Calculated properties

Formula & System & Method & Remark & Result \\
\hline
β-Si$_3$N$_4$(0001) terminated with 6.0 Cl/nm² and 6.0 NH/nm² & reaction N-H* + RuO4 → N-RuO3(OH)*, 1.50 nm² of surface per supercell & rev-vdW-DF2//r2SCAN+rVV10 & r2SCAN+rVV10 missed its lab check on barriers & activation barrier from the adsorbed state 2.99 eV; transition-state level, with the zero of energy at the separated reactants 2.77 eV \\
a-HfO$_2$ slab with 6.7 surface OH per nm² & reaction O-H* + Si(nPr)Cl3 → O-Si(nPr)Cl2* + HCl (Si(nPr)Cl3 = trichloro(propyl)silane), 1.19 nm² of surface per supercell & ωB97M-V//r2SCAN+rVV10 & r2SCAN+rVV10 missed its lab check on barriers; a higher saddle may lie on the way; includes a rearrangement of the surface; one patch of a glass that a learned potential made; other bonds change too; the saddle may be that of another motion & activation barrier from the adsorbed state 0.37 eV \\
TiN (100), bare & reaction [C7H5O2]* + MoCl5 → Cl* + [C7H5O2]MoCl4* at a full inhibitor layer of benzoic acid (bound by PhCOOH → C7H5O2* + ½ H2; 5.6 per nm²), 1.78 nm² of surface per supercell & rev-vdW-DF2//r2SCAN+rVV10 & not checked against measurements; from a constrained structure, not a true saddle; its electronic state is in doubt; the adsorbed precursor is ionized, so this holds only at about one per cell & activation barrier from the adsorbed state 9.68 eV \\
Ru (10$\bar{1}$0), bare & reaction Ru(EtCp)2 → C14H17Ru* + H* (by C-H scission; Ru(EtCp)2 = bis(ethylcyclopentadienyl)ruthenium) at a full inhibitor layer of (dimethylamino)trimethylsilane (bound by SiMe3(NMe2) → SiC5H14N* + ½ H2; 2.2 per nm²), less one molecule per cell,, 0.92 nm² of surface per supercell & rev-vdW-DF2//r2SCAN+rVV10 & not checked against measurements; crowded by its periodic images; its electronic state is in doubt; r2SCAN+rVV10's magnetism here may be an artefact & activation barrier from the adsorbed state 0.74 eV \\
amorphous Al2O3 with 7.2 F per nm² & reaction MoCl5 → MoCl4* + Cl*, 1.11 nm² cell & HSE06-D3(BJ)//r2SCAN+rVV10 & r2SCAN+rVV10 missed its lab check on barriers; includes a rearrangement of the surface; one patch of a glass that a learned potential made; the adsorbed molecule has a nearly broken bond; the saddle may be that of another motion; the slab has a lower form & activation barrier from the adsorbed state 1.32 eV \\
methyl-terminated amorphous SiO$_2$ with residual OH (2.8 Si-CH$_3$ and 1.4 OH per nm²), a model of SiOCH & reaction Ru(acac)2(CO)2 → Ru(acac)2(CO)* + CO (Ru(acac)2(CO)2 = bis(acetylacetonato)dicarbonylruthenium) at a full inhibitor layer of acetic acid (bound by AcOH + OH* → C2H3O2* + H2O; 0.7 per nm²), 1.45 nm² of surface per supercell & HSE06-D3(BJ)//r2SCAN+rVV10 & not checked against measurements; crowded by its periodic images; one patch of a glass that a learned potential made; the slab may have a lower form & activation barrier from the adsorbed state 2.00 eV \\
W (110), bare & reaction C6H9* + H2O → BuCCH + OH* at a full inhibitor layer of 1-hexyne (bound by BuCCH → C6H9* + ½ H2; 5.4 per nm²), 1.48 nm² of surface per supercell & r2SCAN+rVV10 & this method missed its lab check on layers' densities and losses & activation barrier from the adsorbed state 0.40 eV; transition-state level, with the zero of energy at the separated reactants -0.05 eV; reaction energy from the separated reactants to the adsorbed products -1.59 eV; ΔE, separated reactants → separated products 2.90 eV; byproduct desorption energy, E$_{des}$ 4.50 eV \\
Cu (111), bare & reaction C4H3S* + H2O → thiophene + OH* at a full inhibitor layer of thiophene (bound by thiophene → C4H3S* + ½ H2; 4.7 per nm²), 1.48 nm² of surface per supercell & optB88-vdW//r2SCAN+rVV10 & r2SCAN+rVV10 missed its lab check on layers' densities and losses; a higher saddle may lie on the way; includes a rearrangement of the surface; other bonds change too; the reference surface relaxed to a lower form; the surface rearranged as it relaxed & activation barrier from the adsorbed state 0.94 eV \\